First-principles data

low-cristobalite SiO2 (101) facet terminated by single silanols at 4.9/nm², O atom (in CHFeO2; bonded to C and Fe; accepting an H bond from O; one of 2 alike) of the adsorbed product of the step O-Fe(C5H5)* + HCOOH → O-Fe(O2CH)* + CpH (earlier: FeCp2 binds at O-H and loses Cp as CpH), coverage 0.61 per nm² / r²SCAN ΔSCF on r²SCAN+rVV10 geometries (remark: its lab check passed, but had no case like this; the product may have lower forms) / initial-state contribution to the O 1s core-level shift relative to the substrate peak: 0.08 eV
Si(001)–Si4O5N2 interface, O atom (bonded to 2 Si at 1.63 to 1.64 Å with an angle of 130°; 0.2 Å from the defect's centre; 3.2 Å into the amorphous Si4O5N2 from the interface) at an N vacancy (charge 0; spin moment 1 μB; 3.0 Å into the amorphous Si4O5N2 from the interface) in a stack / PBEsol ΔSCF on HSE06 geometries (remark: atoms' shifts narrowly missed their lab check; one small model of the interface; atoms move off their sites) / initial-state contribution to the O 1s core-level shift relative to the same atom without the defect: 0.05 eV / O 1s ΔBE, final-state part (with defect minus without, same atom): 0.20 eV
hydroxylated α-Al2O3(0001) surface with 15.3 bridging OH groups per nm², O atom (in C3H8AlO2; bonded to H and Al) of the adsorbed product of the step O-AlMe(OiPr)* + H2O → O-Al(OH)(OiPr)* + CH4 (earlier: AlMe2(OiPr) monomer binds at O-H and loses Me as CH4), coverage 0.73 per nm² / r²SCAN ΔSCF on r²SCAN+rVV10 geometries (remark: its lab check passed, but had no case like this; the product may have lower forms) / initial-state contribution to the O 1s core-level shift relative to the substrate peak: 0.07 eV / final-state term of ΔE_B(O 1s) relative to the substrate peak: 1.00 eV
hydroxylated hexagonal La2O3(0001) surface at a coverage of 10.0 OH nm⁻², surface O atom (bonded to 2 La, and to Zr of the adsorbate; 0.2 Å below the adsorbate-free surface's top heavy atom) beside the adsorbed product of the step O-Zr(NMe2)3* + H2O → O-Zr(NMe2)2(OH)* + HNMe2 (earlier: Zr(NMe2)4 binds at O-H and loses NMe2 as HNMe2), coverage 0.83 per nm² / r²SCAN ΔSCF on r²SCAN+rVV10 geometries (remark: its lab check passed, but had no case like this; one of several forms of this termination; the surface is metastable, as it has a lower form; the substrate's O line converged slowly; the product may have lower forms) / initial-state contribution to the O 1s core-level shift relative to the substrate peak: 0.09 eV
monolayer WSe2 capped with amorphous HfO2, O atom (bonded to 2 Hf at 1.95 to 1.99 Å with an angle of 108°; 4.0 Å from the defect's centre; 0.8 Å into the amorphous HfO2 from the interface) at a Se vacancy with added 2 H (charge -1; spin moment 1 μB; 2.0 Å into the monolayer WSe2 from the interface) in a stack / PBEsol ΔSCF on HSE06+D3(BJ) geometries (remark: atoms' shifts narrowly missed their lab check; one small model of the interface) / O 1s initial-state shift with respect to the average binding energy in the interior of the amorphous HfO2 without the defect: -0.43 eV / screening contribution to the O 1s binding-energy shift with respect to the average inside the a-HfO2 without the defect: -0.19 eV
bare, unpassivated (111) Cu2O, O atom (in C2F3O2; bonded to C; accepting an H bond from O) of reacted CF3COOH (split into C2F3O2 (on Cu) and H (on O)), coverage 0.81 per nm² / r²SCAN ΔSCF on r²SCAN+rVV10 geometries (remark: not checked against measurements; another termination may be more stable; the surface is metastable, as it has a lower form; includes a rearrangement of the slab; other products may be lower) / ΔBE_initial(O 1s) vs. O bonded to C in CF3COOH(g): -0.28 eV
amorphous ZrO2/amorphous SiO2 heterostructure, O atom (bonded to 3 Zr at 2.00 to 2.39 Å; 1.6 Å from the defect's centre; 2.0 Å into the amorphous ZrO2 from the interface) at an O vacancy (charge +1; spin moment 1 μB; 2.8 Å into the amorphous ZrO2 from the interface) in a stack / PBEsol ΔSCF on HSE06 geometries (remark: atoms' shifts narrowly missed their lab check; one small model of the interface; includes a wider rearrangement of the stack; atoms move off their sites) / O 1s initial-state shift with respect to the average binding energy in the interior of the amorphous ZrO2 without the defect: -0.06 eV / screening contribution to the O 1s binding-energy shift with respect to the average inside the a-ZrO2 without the defect: -0.10 eV
β-Si3N4(0001) with 6.0 Si-H and 6.0 NH per nm², O atom (in HO2; bonded to H and O; donating an H bond to N) of reacted O2 (turned into HO2 (with H from the slab, on Si)), coverage 0.67 per nm² / r²SCAN ΔSCF on r²SCAN+rVV10 geometries (remark: not checked against measurements; other products may be lower) / O 1s XPS shift due to initial-state effects, relative to O with 2 bonded H neighbors in H2O vapor: 0.82 eV
4H-SiC(000-1), with one H on each top C atom, O atom (in HO2; bonded to H and O) of reacted O2 (turned into HO2 (with H from the slab, on C)), coverage 1.02 per nm² / r²SCAN ΔSCF on r²SCAN+rVV10 geometries (remark: not checked against measurements; other products may be lower) / O 1s XPS shift due to initial-state effects, relative to O with 2 bonded H neighbors in H2O vapor: 0.62 eV
hydroxylated m-ZrO2(-111) slab with 4.5 bridge-bonded OH per nm² of surface, O atom (bonded to C, and to Zr of the surface) of intact adsorbed dicobalt hexacarbonyl tert-butylacetylene, coverage 0.75 per nm² / r²SCAN ΔSCF on r²SCAN+rVV10 geometries (remark: its lab check passed, but had no case like this; at best metastable, as a reacted form is lower) / initial-state contribution to the O 1s core-level shift relative to the substrate peak: 3.36 eV
hydroxylated monoclinic HfO2(-111) surface (2.3 terminal OH/nm², 2.3 bridging OH/nm²), O atom (in CH3O3S; bonded to S) of reacted MeSO3H (split into CH3O3S (on Hf) and H (on O)), coverage 0.76 per nm² / r²SCAN ΔSCF on r²SCAN+rVV10 geometries (remark: not checked against measurements; other products may be lower) / initial-state part of the O 1s shift (relative to O bonded to S in gaseous MeSO3H): -0.24 eV
pristine iridium (111) substrate, O atom (bonded to N) of intact adsorbed Co(CO)3(NO), coverage 0.98 per nm² / r²SCAN ΔSCF on r²SCAN+rVV10 geometries (remark: not checked against measurements; at best metastable, as a reacted form is lower) / O 1s BE shift, initial-state part (adsorbate-free surface WF added, reference: O bonded to N in gas-phase Co(CO)3(NO)): 0.80 eV
amorphous HfO2/amorphous InGaZn4O7 heterostructure, O atom (bonded to 3 Zn at 1.94 to 2.08 Å and 1 In at 2.21 Å; 4.9 Å from the defect's centre; 3.3 Å into the amorphous InGaZn4O7 from the interface) at an O vacancy with added N (charge +2; spin moment 1 μB; 0.6 Å into the amorphous HfO2 from the interface) in a stack / PBEsol ΔSCF on HSE06 geometries (remark: atoms' shifts narrowly missed their lab check; one small model of the interface; includes a wider rearrangement of the stack) / O 1s initial-state shift with respect to the average binding energy in the interior of the amorphous InGaZn4O7 without the defect: 0.49 eV / screening contribution to the O 1s binding-energy shift with respect to the average inside the a-InGaZn4O7 without the defect: -0.19 eV